tetragonal (P42/nmc) HfO2, clamped to the polar phase's (111) plane at -1% biaxial strain, in its own lowest orientation
functional: DFT-r2SCAN
remark: not checked against measurements; the tetragonal cell has distorted in this method
computed band gap Eg: 4.62 eV